DFT results

hexagonal BiTeCl (P6₃mc) was studied in r²SCAN+rVV10, where its me* (DOS) equals 0.28 m_0, its Nc at room temperature equals 3.6e+18 cm⁻³, its energy of the next conduction band above the lowest one equals 0.20 eV, its mh* equals 0.90 m_0, its hole DOS mass mdh equals 1.7 m_0 and its 300 K effective density of valence-band states NV equals 5.5e+19 cm⁻³.
orthorhombic Ag₃Au₈Zn₂ (Cmmm) was studied in r2SCAN meta-GGA, where its average Bader charge of Ag equals 0.24 e, its average Bader charge of Au equals -0.26 e and its average Bader charge of Zn equals 0.66 e.
Sc5Ni4Rh (P4/mmm) was studied in r2SCAN meta-GGA, where its Sc-3d N(EF) per eV per Sc atom equals 0.46, its Ni-3d N(EF) per eV per Ni atom equals 0.43 and its Rh-4d N(EF) per eV per Rh atom equals 0.21.
tetragonal FeNiCu (P4/nmm) was studied in r2SCAN meta-GGA, where its average Bader charge of Fe equals 0.18 e, its average Bader charge of Ni equals -0.19 e and its average Bader charge of Cu equals 0.01 e.
Within r2SCAN meta-GGA, monoclinic Na₂ZrSe₃ (C2/m) is found to have a Vzz(Zr) of -0.89 ×10²¹ V/m², a quadrupole asymmetry parameter for zirconium of 0.22, a Zr quadrupolar coupling magnitude of 3.77 MHz and a position of the highest-frequency peak in the zirconium NQR spectrum of 1.12 MHz.
tetragonal K₂LiPdF₆ (I4/mmm) was studied in r2SCAN meta-GGA, where its average atomic basin volume of potassium from Bader analysis equals 17.7 Å^3, its average atomic basin volume of lithium from Bader analysis equals 3.0 Å^3, its average atomic basin volume of palladium from Bader analysis equals 11.8 Å^3 and its average atomic basin volume of fluorine from Bader analysis equals 13.8 Å^3.
Within HSE06 hybrid DFT, BaGd2Si3O10 (P21/m) is found to have a calculated smallest direct band-gap energy Eg,dir of 6.56 eV.
tetragonal MgZr₉In₂ (P4/mmm) was studied in r2SCAN meta-GGA, where its ρλ product along the least favorable axis equals 17.3 ×10⁻¹⁶ Ω m².
Within r²SCAN+rVV10, tetragonal ordered Sn₀.₅Ge₀.₅Se₂ (P4̄2c) is found to have an average Bader charge of Sn of 1.27 e, an average Bader charge of Ge of 1.01 e and an average Bader charge of Se of -0.57 e.
Within r2SCAN meta-GGA, orthorhombic ScZnAlSn (Pmmm) is found to have an elastic tensor component C44 of 49.7 GPa, an elastic tensor component C55 of 42.5 GPa and an elastic tensor component C66 of 43.7 GPa.
Within r²SCAN+rVV10, monoclinic Sn₅Se₄ (P2₁/c) is found to have an average Bader charge of Sn of 0.67 e and an average Bader charge of Se of -0.84 e.
Within r2SCAN meta-GGA, rhombohedral Rb₂SrAg₂H₆ (R3̄m) is found to have a me* (DOS) of 0.80 m_0, a Nc at room temperature of 1.8e+19 cm⁻³, an energy of the next conduction band above the lowest one of 1.23 eV, a mh* of 1.7 m_0, a hole DOS mass mdh of 2.7 m_0 and a 300 K effective density of valence-band states NV of 1.1e+20 cm⁻³.
half-Heusler MnPdSb was studied in r2SCAN meta-GGA, where its small-sphere absorption in water over the 400–700 nm range equals 13 μm²/μm³ and its small-sphere absorption in water over the 700–1350 nm range equals 16 μm²/μm³.
tetragonal ordered HfIn₀.₈Al₀.₂ (P4/mmm) was studied in r2SCAN meta-GGA, where its n(Hf 5d) per atom summed over filled states equals 3.1, its occupied Hf 5d band center relative to the Fermi level equals -1.82 eV, its n(In 5s) per atom summed over filled states equals 1.0, its occupied In 5s band center relative to the Fermi level equals -6.37 eV, its n(In 5p) per atom summed over filled states equals 2.3 and its occupied In 5p band center relative to the Fermi level equals -3.18 eV.
LiYbW2O8 (P2/c) was studied in r2SCAN meta-GGA, where its bulk modulus divided by modulus of rigidity equals 2.26, its longitudinal sound velocity equals 4.52 km/s, its S-wave velocity VS equals 2.39 km/s, its average acoustic velocity equals 2.67 km/s, its Debye temperature equals 347 K and its lower limit of lattice thermal conductivity equals 0.99 W/mK.
Within r2SCAN meta-GGA, tetragonal Ba₂Pd₃Ga₄Sn (P4̄m2) is found to have an imaginary dielectric function ε2 (interband only) at 0.5 eV of 64, an imaginary dielectric function ε2 (interband only) at 0.75 eV of 59, an imaginary dielectric function ε2 (interband only) at 1 eV of 33, an imaginary dielectric function ε2 (interband only) at 1.25 eV of 26, an imaginary dielectric function ε2 (interband only) at 1.5 eV of 24 and an imaginary dielectric function ε2 (interband only) at 2 eV of 17.